At the r2SCAN level, CaFe₂O₅ (C2/c, No. 15) shows a magnetic moment per atom of 0.00 μ_B/atom.
According to r2SCAN, MoNiPt (Imm2, No. 44) has a formation energy of -0.23 eV/atom.
At the PBE+U level, LiMnFe₄O₈ (C2/m, No. 12) shows a formation energy of -1.79 eV/atom.
According to r2SCAN, ScCo₅ (F-43m, No. 216) has a mean atomic volume of 12.5 Å³/atom.
According to r2SCAN, Cs₂KTlF₆ (Fm-3m, No. 225) has a shear modulus of 16 GPa and an elastic modulus (E) of 42 GPa.
According to r2SCAN, LiRhSiO₄ (P4₁22, No. 91) has a mean atomic volume of 9.6 Å³/atom.
At the r2SCAN level, Ca₂PN₃ (Cmce, No. 64) shows a calculated band-gap energy of 3.09 eV.
According to r2SCAN with independent particles and HSE06's gap, YBeScO₄ (Pnma, No. 62) (gap: HSE06, wavelength: 589, thickness: 500) has a variation of the optical absorption onset with polarisation of 0.13 eV, an α(589 nm) of 0.00 per μm, a maximum theoretical power conversion efficiency (PCE) of a solar absorber layer 500 nm thick of 0.0 %, a high-frequency dielectric constant ε_∞ in the independent-particle approximation of 3.47 and an Abbe no. of 49.5.